According to r²SCAN, Ba$_{4}$MgSe$_{5}$ [R$\bar{3}$m] has a calculated min. direct gap of 2.635 eV.
At the HSE06 level, theta-Al$_{2}$O$_{3}$ shows a calculated min. direct gap of 6.889 eV. When Al2O3 (α (sapphire), R-3c) is measured, the band gap is 8.8 eV.
According to LDA, InAl$_{3}$Ga$_{3}$P$_{4}$Sb$_{3}$ [Cm] has a calculated min. direct gap of 0.366 eV.
According to HISS+SOC, K2NaTa3O9 [P-3m1] has a calculated min. direct gap of 4.641 eV.